First-principles data

Calculations on Si_{Se} (site 2 of 3) in zirconium triselenide (P2_1/m) (on 1 of 24 sublattice sites) with PET-OMat-S (machine-learned potential) (remark: doubtful: it includes the strain energy of another functional's geometry) yield a substitutional energy of 1.67 eV.
With DFT (PBEsol), we obtain for Na substituting for Zr in ZrIrPt2 (P4/mmm) (1 in 8) a substitutional energy of 4.12 eV.
With r²SCAN+D3(BJ), we obtain for the (100) surface of Si4C3Ge (Pmn21) (8.0 Å film) a CBM depth below vacuum of 4.53 eV.
With r2SCAN meta-GGA, we obtain for CdSnAt4 (P2_1/m) an electron band mass of 0.27 mₑ.